First-principles data

r2SCAN run on As dangling bond (backed by one Al, one Ga and one In) with Se in place of the As near the interface of Al2O3 on As-terminated In0.5Ga0.5As(001), 0.8 Å deep in In0.5Ga0.5As, measured from interface 2, its As-terminated (001) bottom face adjoining Al2O3 (remark: one site in one model; the defect moves or rebonds away from this site; not checked against measurements) finished: passivation reaction energy (negative if exothermic) exchanging atoms with trigonal Se and grey As (Fermi level at mid-gap of In0.5Ga0.5As) = -1.06 eV